Calculated properties

Task: estimate the revPBE0 result for Cs2Ga2As2O (space group C2/m).
Answer: calculated electronic band gap 2.36 eV

Task: estimate the DFT-PBEsol result for tetragonal Ba<sub>4</sub>SrAu<sub>2</sub>O<sub>8</sub> (space group I4/mmm).
Answer: cell volume per atom 16.6 A^3/atom

Task: estimate the DFT-r2SCAN result for Ca2ScC3 (space group Immm) (on the lattice of Ca2ScO3).
Answer: near-Fermi-level density of states (DOS, window half-width ≈ 0.2 eV) 1.028 states/eV per atom, direction-averaged Drude plasma frequency 4.943 eV and (ρλ)_avg over directions 7.381 10⁻¹⁶ Ω m²

Task: estimate the DFT-PBEsol result for trigonal Cd<sub>3</sub>ZnS<sub>3</sub>Se (space group P3m1).
Answer: calculated electronic band gap 0.72 eV

Q: What does DFT-HSE06 give for Pb2FeNbO6 (space group Fm-3m) (remark: not the ground state)?
A: The theoretical density is 8.614 g/cc and the average distance from Pb to its 12 nearest neighbors is 2.822 Å.
As measured, PbNb0.5Fe0.5O3 (alloy, rhombohedral perovskite, R3m) has a density of 8.47 g/cm³ (ceramic, 298 K, X-ray density, X-ray diffraction).

Task: estimate the PBEsol+D3 result for ZnSb2S (space group R3m).
Answer: Hill shear modulus 18.14 GPa, Hill Young's modulus E<sub>H</sub> 48.07 GPa, elastic constant C<sub>11</sub> 89.07 GPa, elastic constant C<sub>12</sub> 36.90 GPa and elastic constant C<sub>13</sub> 26.99 GPa

Task: estimate the r2SCAN+D3(BJ)-ATM result for trigonal Ta<sub>5</sub>NbC<sub>3</sub> (space group P3m1).
Answer: formation energy from the elements -0.71 eV atom⁻¹

Q: What does DFT-PBEsol give for LiTiPdIn (space group F-43m)?
A: The hole effective mass m<sub>h</sub>* harmonically averaged over directions is 1.029 m0, the Hill shear modulus is 58.51 GPa, the Hill Young's modulus E<sub>H</sub> is 150.5 GPa, the elastic constant C<sub>11</sub> is 159.0 GPa and the elastic constant C<sub>12</sub> is 96.62 GPa.

Q: What does DFT-HSE06 give for InGa5As6 (space group P31m) (-1.5% uniaxial strain along [11-20])?
A: The calculated minimum vertical band gap is 0.983 eV, the strain energy per atom is 1.916 meV per atom and the axial stress under uniaxial loading (tensile positive) is -1.718 GPa.

Q: What does DFT-PBEsol give for rhombohedral RhPt<sub>2</sub>Al<sub>4</sub> (space group R-3m)?
A: The cell volume per atom is 15.0 A^3/atom.

Q: What does SCC-DFTB (tight binding) give for Si (space group Ia-3) (+0.5% biaxial strain in the (110) plane)?
A: The strain energy per atom is 0.530 meV per atom and the average in-plane stress (tensile positive) is 0.934 GPa.

Q: What does r2SCAN+D3(BJ) give for P (space group P2/m) (-0.5% uniaxial strain along [010])?
A: The longest P–X distance (X = first-shell neighbor) is 2.249 Å and the average Poisson strain is 0.199 %.

Q: What does DFT (LDA) give for IrSF (space group P3m1)?
A: The cell volume per atom is 14.1 A^3/atom.

Q: What does DFT (LDA) give for Ca4AsSeSCl (space group I-4m2) (+0.5% uniaxial strain along [100])?
A: The strain energy per atom is 0.232 meV per atom and the axial stress under uniaxial loading (tensile positive) is 0.616 GPa.

Task: estimate the DFT-r2SCAN result for stannite Cu<sub>2</sub>CoSnS<sub>4</sub> (remark: not the ground state).
Answer: min. optical phonon freq. at Γ (imag. as negative) 81.28 cm⁻¹

Q: What does DFT-PBEsol give for orthorhombic TiV<sub>2</sub>O<sub>4</sub> (space group Imma)?
A: The formation energy from the elements is -2.38 eV atom⁻¹.